MnFePt3Ni3 (space group P-4m2), +3% biaxial strain in the (001) plane
functional: PBE
(001) out-of-plane strain: -3.347 %

NaAlH4 (space group I41/a), -3% biaxial strain in the (001) plane
functional: PBE
(001) out-of-plane strain: 2.144 %

tetragonal EuBi2O4Br (space group P4/mmm), -2.4% equibiaxial strain in (001)
functional: PBE
(001) out-of-plane strain: 1.857 %

tetragonal PtNi3Ge2Si2 (space group P4mm), -1% equibiaxial strain in (001)
functional: PBE
(001) out-of-plane strain: 0.800 %